Calculated properties

RP-type layered perovskite Sr₅Sn₄O₁₃, stress-free, space group Cmc21
functional: r2SCAN+rVV10
remark: not checked against measurements
CN_eff(Sn): 6
largest deviation of Sn from its ideal lattice site: 0.08 Å
largest deviation of O from its ideal lattice site: 0.40 Å